| Formula | Case | Functional | Remark | Defect level (+1/0) above E$_{V}$ of 4H-SiC [eV] | Defect level (0/-1) above E$_{V}$ of 4H-SiC [eV] |
|---|---|---|---|---|---|
| substitutional P at the C site near the interface between SiO$_{2}$ and the polar faces of 4H-SiC | 3.8 Å from the SiO$_{2}$/4H-SiC(0001) Si-face interface (interface 1), on the 4H-SiC side | r2SCAN | one site in one model; one charge is only metastable; the same calculation in HSE06 missed its lab check | 2.65 | 2.96 |